[r2SCAN+rVV10] ramsdellite TiO2 [Pnma]: shear modulus G = 62 GPa, Young's modulus of elasticity = 152 GPa; vs observed: TiO2 (rutile, P42/mnm): shear modulus = 108.1 GPa (isotropic polycrystalline average), Young's modulus = 277 GPa
[r2SCAN] WZnF6 [R-3]: volume per atom = 13.2 A^3/atom
[the study of a defect in HSE06 (with r2SCAN's lattice and size correction)] Sc2Ge2O7 [Fd-3m], Nb on Sc's site: donor level below the CBM (HSE06) = 2.34 eV, defect acceptor ionization energy E_A − E_V calculated with HSE06 = 5.38 eV, HSE06-calculated depth ΔE of the deepest defect level from the closer of E_c and E_v = 2.53 eV
[r2SCAN] Ru2Ba3O7 [I4/mmm], element: H: calculated E_g after H filling = 0.00 eV
[r2SCAN] NbGe [P2_13], isolated Rh impurity: Rh solution enthalpy = -0.55 eV, enthalpy of solution of Rh at saturation = 0.55 eV, lattice volume change per dissolved rhodium atom = -5.1 Å3
[r2SCAN] M'-fergusonite TaHoO4(0 1 0): specific surface energy = 0.84 J/m²
[r2SCAN] Nb8La3O24 [C2/m]: volume per atom = 14.0 A^3/atom
[r2SCAN] half-Heusler BiNiPr: heat of formation = -0.72 eV atom⁻¹